Calculated properties

Crystal	Space group	Theory	Result
Y2NiSn3	Cm	r2SCAN meta-GGA	electrons per atom (filled shells, Y 4d) 2.2; band centre from the Fermi level (filled shells, Y 4d) -2.13 eV; electrons per atom (filled shells, Ni 3d) 8.9; band centre from the Fermi level (filled shells, Ni 3d) -1.87 eV; electrons per atom (filled shells, Sn 5s) 1.4; band centre from the Fermi level (filled shells, Sn 5s) -7.70 eV
SrSnS3	R-3	r2SCAN+rVV10	mean electron effective mass 0.63 m_e
CrMn3Te8	R-3m	HSE06 hybrid DFT	computed band gap 0.00 eV
InSb3Ti2	P-4m2	r2SCAN meta-GGA	net magnetic moment 0.00 μB/atom
NbPtRuTa	Pmmm	r2SCAN meta-GGA	bulk modulus 258 GPa
AuO5Se2	C2/c	r2SCAN+rVV10	nearest neighbours (Se–O) 1.68 Å; nearest neighbours (Au–O) 2.13 Å
CoRu2Sc3	Cmmm	r2SCAN meta-GGA	log moment slope with log volume 2.01; hydrostatic bulk modulus 130 GPa
Li2NiH6	Fm-3m	r2SCAN meta-GGA	mean Bader basin volume (Li) 3.6 Å³; mean Bader basin volume (Ni) 11.8 Å³; mean Bader basin volume (H) 7.6 Å³